Simulation summary

Crystal, Symmetry, Case, Functional, Result
CuMg2AlSe4, #82, -, HSE06 hybrid DFT, calculated direct gap Eg^dir 2.75 eV
ZrCuSiAs-type LaZnAsO, #129, -, "derived from AMSET without the carriers' screening of phonons (r2SCAN's bands fitted to HSE06's, with spin-orbit coupling), and from the phonons' Boltzmann equation (r2SCAN)", "ZT_max (p-type, T = 900 K, κph scaled from 300 K) 0.448"
Ti2NbSb, #123, (001) face, r2SCAN meta-GGA, workfunction 4.95 eV
Sc3Bi2Se, #71, -, r2SCAN meta-GGA, root-mean-square Fermi speed ⟨v_F²⟩^(1/2) 4.90 10⁵ m/s; Drude plasma frequency for E ∥ a 3.53 eV; intraband plasma frequency for b-axis polarisation 3.41 eV; c-axis plasma frequency 2.79 eV
Li4SrPt, #51, (100) face, r2SCAN meta-GGA, surface energy γ 0.50 J/m²
BaAlBO4, #14, -, r2SCAN meta-GGA, formation enthalpy -3.01 eV/atom
CaV2O6, #60, -, r2SCAN meta-GGA, "aa component of the lattice thermal conductivity tensor at 300 K (BTE with r2SCAN force constants) 3.31 W/m-K; r2SCAN lattice thermal conductivity κL in the b direction at 300 K from the phonon Boltzmann equation 2.34 W/m-K; r2SCAN BTE lattice thermal conductivity along c at 300 K 5.27 W/m-K; MFP below which phonons contribute 50% of κ_lat at 300 K (r²SCAN, BTE) 12.2 nm; Tr(κL)/3 of the isotopically pure material at 300 K (BTE, r2SCAN functional) 3.67 W/m-K; 4ph scattering rate Γ_4ph normalised by the total rate for heat-carrying modes at 300 K (BTE with r2SCAN force constants) 7.0 %"
MgZn2S3, #36, -, r2SCAN meta-GGA, cell volume per atom 20.6 Å3/atom
Dy3GaO6, #36, -, HSE06 hybrid DFT, formation enthalpy -3.30 eV/atom
In2GaAs3, #119, -, HSE06 hybrid DFT, calculated bandgap energy 0.59 eV
Sr2MnGe2O7, #113, -, r2SCAN+U, cell volume per atom 15.2 Å3/atom
Gd2OSe2, Pnma, -, HSE06 hybrid DFT, calculated direct gap Eg^dir 2.50 eV
Sc5ZrCo4, P4/mmm, -, r2SCAN meta-GGA, rigidity modulus 54 GPa; E 135 GPa
PS2, #4, -, strained cells' stresses (r2SCAN+rVV10), longitudinal elastic constant cl (input to AMSET) 27 GPa
BaIn4Te7, #31, -, "r2SCAN+rVV10, without spin-orbit coupling, averaged at 300 K, over all directions", mean hole effective mass mh* 0.76 m_e
Li2SeO4, #14, -, G₀W₀@r2SCAN, "calculated Eg,dir − Eg (G0W0, no excitonic effects) 0.17 eV"